InN3Sc2 (No. 139), ε_biax = -1.5% in the (001) plane by mBJ → computed lowest direct band-gap energy E_dir 1.539 eV